DFT results

TaNb$_2$N$_5$ (space group No. 36) | PBEsol | m$_e$*: 0.38 m_e
Sc2Se3 (space group P21/m) | PBEsol (remark: doubtful) | m$_e$*: 0.68 m_e
ZrRuIrAl (space group No. 216) | r2SCAN (remark: doubtful: the gap is so narrow that the bands may be inverted) | m$_e$*: 0.11 m_e
MgSiO$_3$ (space group No. 12) | AM05 | m$_e$*: 0.44 m_e
CsRbLiInH6 (space group P3m1) | PBEsol+D3(BJ)+SOC | m$_e$*: 0.43 m_e
PoTe$_3$Se$_8$ (space group No. 5) | rVV10 | m$_e$*: 0.08 m_e
Ag$_2$Ga$_2$SeTe$_3$ (space group No. 5) | PBEsol (remark: doubtful: the gap is so narrow that the bands may be inverted) | m$_e$*: 0.04 m_e
MgHgO$_2$ (space group No. 166) | rev-vdW-DF2 | m$_e$*: 0.45 m_e